We ran r2SCAN+rVV10 + harmonic transition-state theory on rescaled rev-vdW-DF2 geometries and vibrations on outward diffusion of C at the Si-terminated IrSi(011) surface (axes b < a < c, 1.3 C atoms/nm², from its most stable site up to 2.15 Å deep to that on the surface) (remark: not checked against measurements; a whole plane shifted sideways, so it may depend on the slab's size) and found that its rate constant at 200 °C expressed as log₁₀(k/s⁻¹) is 3.9, its rate constant at 300 °C expressed as log₁₀(k/s⁻¹) is 5.5 and its rate constant at 400 °C expressed as log₁₀(k/s⁻¹) is 6.7.

When a Ga atom (bonded to 4 O; to 5 O without the defect; 2.49 Å from the defect) at an O vacancy holding two H (charge +2; as one H on metal and a hydroxyl; the missing O was bonded to 1 In and 2 Ga; nearest metals Ga at 1.8 Å, In at 2.1 Å, Ga at 2.2 Å, In at 3.3 Å and Ga at 3.6 Å) in amorphous In-Ga oxide (In:Ga = 1:2) is calculated with LAK on r2SCAN geometries (remark: such values missed their lab check; a learned potential made the glass; the structure isn't a minimum in HSE06), the ⁷¹Ga quadrupolar coupling constant C_Q is 29.1 MHz.

When gaseous Nb(SH)5 (name: pentakis(sulfanyl)niobium) is calculated with ωB97M-V without VV10//ωB97X-D3(BJ) (remark: not checked against measurements), the mean static electronic polarisability is 24.3 Å³.

When gaseous CFI3⁻ (doublet, anion of: fluorotriiodomethane) is calculated with ωB97X-D3(BJ), the interatomic distance d(C-F) is 1.334 Å, the distance between the central C atom and a coordinating I atom is 2.309 Å, the angle between the C–F and C–I bonds is 106 degrees and the angle I-C-I is 112 degrees.

We ran r2SCAN on tantalum (Im3̄m, cubic) (uniaxial tension along [100] superimposed on a constant hydrostatic pressure of 8 GPa, other stress components relaxed, stress and strain relative to the hydrostatic state) and found that its transverse strain ε_[010] under an applied tensile strain of 15% is -5.0 %, its transverse strain ε_[010] under an applied tensile strain of 16.5% is -5.4 %, its transverse strain ε_[010] under an applied tensile strain of 17.5% is -5.8 %, its transverse strain ε_[010] under an applied tensile strain of 18.1% is -6.0 %, its transverse strain ε_[010] under an applied tensile strain of 18.8% is -6.2 % and its transverse strain ε_[010] under an applied tensile strain of 20% is -6.7 %.

We ran r2SCAN with HSE06 band edges on Na_B in zinc-blende boron nitride (chemical potentials referenced to the elemental phases) (remark: not converged with the cell's size; not checked against measurements) and found that its formation energy (EF = Eg/2) is 9.87 eV and its thermodynamically stable charge state at EF = E_VBM + Eg/2 is -2 e.

When a C atom (bonded to 2 H, O and C) of intact adsorbed EtOH on hydroxylated m-HfO₂(1̄11) with terminal and bridging OH coverages of 2.3 and 2.3 nm⁻² (surface concentration Γ = 0.76 nm⁻²) is calculated with HSE06 ΔSCF on r2SCAN+rVV10 geometries (remark: its lab check passed, but had no case like this), the C 1s XPS peak position on a binding-energy scale zeroed at the adsorbate-free surface's vacuum level and calibrated with one measured line is 291.58 eV.

When the reaction O-H* + SiH2Cl2 → O-SiH2Cl* + HCl on amorphous Al₂O₃ with 7.2 OH/nm² (A = 1.11 nm², P = 10 Pa) is calculated with transition-state theory on rev-vdW-DF2//r2SCAN+rVV10 (remark: this method missed its lab check on sticking probabilities; one patch of a glass that a learned potential made; other bonds change too; the saddle covers only part of the step; the slab has a lower form), the base-10 logarithm of the reverse rate coefficient in s⁻¹ at 250 °C is 7.6 and the log10 of the fraction of impinging molecules that react at 250 °C is 0.0.

We ran transition-state theory on HSE06-D3(BJ)//r2SCAN+rVV10 on the reaction O-H* + Ru(tmm)(CO)3 → O-Ru(CO)3(tmm·H)* (Ru(tmm)(CO)3 = tricarbonyl(trimethylenemethane)ruthenium) on amorphous WO3 with 4.1 OH per nm² (a model of tungsten's native oxide) (1.46 nm² cell, gas at 10 Pa) (remark: r2SCAN+rVV10 missed its lab check on sticking probabilities; one patch of a glass that a learned potential made; the product can fall back, so it assumes a further step that takes 1 s) and found that its log₁₀ of the net reaction rate per surface site (s⁻¹) at 150 °C, side reactions ignored is -2.9, its log₁₀ of the net reaction rate per surface site (s⁻¹) at 250 °C, side reactions ignored is -4.8, its log₁₀ of the net reaction rate per surface site (s⁻¹) at 350 °C, side reactions ignored is -6.2 and its log₁₀ of the net reaction rate per surface site (s⁻¹) at 450 °C, side reactions ignored is -7.3.

When the v_O-Al_Ti complex in rutile titanium dioxide (charge 0, spin 1/2, about C1 symmetry, nucleus: O with 3 Ti at 1.86 to 2.00 Å, 2.0 Å from the atom with the most spin) is calculated with HSE06, the isotropic ¹⁷O HFCC is 8.28 MHz, the axial component of the ¹⁷O hyperfine tensor, (A∥ − A_iso)/2 is -4.21 MHz, the Voronoi atomic spin population ρ is 0.015 electrons, the s-orbital spin population in the atom's PAW sphere is -0.001 electrons and the p-orbital spin population in the atom's PAW sphere is -0.013 electrons.

When RuO4 adsorbed on a full inhibitor layer of HCOOH (bound by HCOOH → CHO2* + ½ H2; 5.6 per nm²), less one molecule per cell, on bare TiN(100) (1.78 nm² cell) is calculated with transition-state theory on r2SCAN+rVV10 (remark: not checked against measurements; with estimated vibrations), the Arrhenius parameter Ea of molecular desorption at 250 °C is 4.74 eV, the lg(A/s⁻¹) for desorption of the undissociated molecule, T = 250 °C is 17.8, the 150 °C rate constant for desorption as the intact molecule, as log10(k/s⁻¹) is -38.7, the 250 °C rate constant for desorption as the intact molecule, as log10(k/s⁻¹) is -27.9 and the 350 °C rate constant for desorption as the intact molecule, as log10(k/s⁻¹) is -20.6.

When regular network O atom close to the interface of amorphous Al₂O₃ on amorphous InGaZnO₄ (1.4 Å into the amorphous Al2O3 from interface 2, total charge +1, reaction: among the atoms of O-H, a step that breaks In-O, In-O, In-O, Zn-O, O-Al, O-H, Al-O and Al-O and forms In-O, In-O, In-O, O-Al, O-Al and O-H) is calculated with HISS (remark: one path at one site in one model; a more direct path may be much lower; may include a change elsewhere in the stack; the products have a lower arrangement; not checked against measurements), the reverse activation energy is 1.19 eV.